RuGa2 (space group Fddd), biaxially strained by +2.25% in the (001) plane, cell otherwise fixed | MACE-MPA-0 (machine-learned potential) | strain-induced change in total energy 13.58 meV per atom | average in-plane stress (tensile positive) 6.230 GPa
SrLaPSe (space group R3m), +0.8% equibiaxial strain in (0001) | MS2 | strain-induced change in total energy 1.188 meV per atom | average in-plane stress (tensile positive) 0.844 GPa
Pb3CdSSe3 (space group Imm2), +0.5% equibiaxial strain in (001) | r²SCAN+rVV10 | strain-induced change in total energy 0.587 meV per atom | average in-plane stress (tensile positive) 0.691 GPa
Cd4Hg2STe5 (space group P3m1), biaxially strained by +2% in the (0001) plane, cell otherwise fixed | TM | strain-induced change in total energy 6.906 meV per atom | average in-plane stress (tensile positive) 1.739 GPa
rhombohedral BaBiO3, +1.6% [0001] uniaxial strain | PET-OMat-S (machine-learned potential) | strain-induced change in total energy 1.572 meV per atom | uniaxial stress (+ tensile, − compressive) 1.792 GPa
In5AlP4Sb2 (space group P3m1), -0.75% [1-100] uniaxial strain | SevenNet-l3i5 (machine-learned potential) | strain-induced change in total energy 0.313 meV per atom | uniaxial stress (+ tensile, − compressive) -0.467 GPa
Al2PAs (space group P-4m2), +1.2% [001] uniaxial strain | GFN1-xTB (tight binding) | strain-induced change in total energy 0.588 meV per atom | uniaxial stress (+ tensile, − compressive) 0.740 GPa
BaPdSiGe2 (space group I4mm), biaxially strained by +3% in the (100) plane, cell otherwise fixed | MACE-MPA-0 (machine-learned potential) | strain-induced change in total energy 17.33 meV per atom | average in-plane stress (tensile positive) 3.995 GPa
rock-salt PbSe, -1.2% [111] uniaxial strain | PET-OMAD-S (machine-learned potential) | strain-induced change in total energy 0.353 meV per atom | uniaxial stress (+ tensile, − compressive) -0.325 GPa
MgAl2TiO6 (space group R3), -3.6% [0001] uniaxial strain, lateral dimensions fixed | DFT (PBEsol) | strain-induced change in total energy 13.23 meV per atom | uniaxial stress (+ tensile, − compressive) -12.85 GPa
SnGe5 (space group Imm2), +4.5% equibiaxial strain in (010) | PET-MAD-S 1.6 (machine-learned potential) | strain-induced change in total energy 33.88 meV per atom | average in-plane stress (tensile positive) 4.691 GPa
ZnSiN2 (space group R3m), -1.5% biaxial strain in the (10-10) plane | BLYP+D3(BJ) | strain-induced change in total energy 5.487 meV per atom | average in-plane stress (tensile positive) -5.655 GPa
In3AlAs2Sb2 (space group Cmm2), +1% [010] uniaxial strain, lateral dimensions fixed | BEEF-vdW | strain-induced change in total energy 0.770 meV per atom | uniaxial stress (+ tensile, − compressive) 0.771 GPa
wurtzite BP (space group P63mc), -3.6% [0001] uniaxial strain | GFN1-xTB (tight binding) | strain-induced change in total energy 21.36 meV per atom | uniaxial stress (+ tensile, − compressive) -16.33 GPa
NbPtGa (space group F-43m), +1% [001] uniaxial strain | r2SCAN meta-GGA | strain-induced change in total energy 0.727 meV per atom | uniaxial stress (+ tensile, − compressive) 1.375 GPa
ScZrW4 (space group F-43m), biaxially strained by -2.25% in the (111) plane, cell otherwise fixed | PET-OMAD-S (machine-learned potential) | strain-induced change in total energy 26.82 meV per atom | average in-plane stress (tensile positive) -11.10 GPa
cubic Mg2Si, [001], [110] shear strain component = +4.5% | r2SCAN meta-GGA | strain-induced change in total energy 6.800 meV per atom | shear stress τ 2.289 GPa
Ru2RhNiAl4 (space group Pmm2), -2% [100] uniaxial strain | MACE-MPA-0 (machine-learned potential) | strain-induced change in total energy 4.300 meV per atom | uniaxial stress (+ tensile, − compressive) -5.323 GPa
PbBiO2F (space group P21/m), -1.5% [001] uniaxial strain | SevenNet-l3i5 (machine-learned potential) | strain-induced change in total energy 0.544 meV per atom | uniaxial stress (+ tensile, − compressive) -0.626 GPa
Ga3Al2BAs6 (space group P3m1), +0.8% biaxial strain in the (0001) plane | MS2 | strain-induced change in total energy 1.430 meV per atom | average in-plane stress (tensile positive) 1.368 GPa
Rb4SSe (space group P4/mmm), +0.5% equibiaxial strain in (001) | r2SCAN meta-GGA | strain-induced change in total energy 0.192 meV per atom | average in-plane stress (tensile positive) 0.149 GPa
4H-SiC, -0.5% equibiaxial strain in (11-20) | r2SCAN meta-GGA | strain-induced change in total energy 0.971 meV per atom | average in-plane stress (tensile positive) -2.933 GPa
RuAl2 (space group Fddd), +1.5% [010] uniaxial strain, lateral dimensions fixed | DFT (PBEsol) | strain-induced change in total energy 2.985 meV per atom | uniaxial stress (+ tensile, − compressive) 4.717 GPa
Zn2STe (space group P3m1), +3% [0001] uniaxial strain | DFT (PBEsol) | strain-induced change in total energy 6.082 meV per atom | uniaxial stress (+ tensile, − compressive) 3.058 GPa